CoNiB (Fmmm)
functional: r²SCAN
quadrupole coupling size (Ni): 16.1 MHz
highest NQR line (Ni): 8.47 MHz
field gradient Vzz (B): 0.75 ×10²¹ V/m²
field gradient's asymmetry (B): 0.18
quadrupole coupling size (B): 0.734 MHz
highest NQR line (B): 0.369 MHz